DFT results

r2SCAN gives Fe substituting for Ni in Ti4NiC2 in Cmcm (1 in 6) a length of lattice vector a of 3.075 Å, a b lattice parameter of 10.24 Å, a c-axis length of 10.98 Å, a mean distance between the dopant and its 6 nearest neighbours of 2.443 Å and a relative change in mean atomic volume of -0.157 %.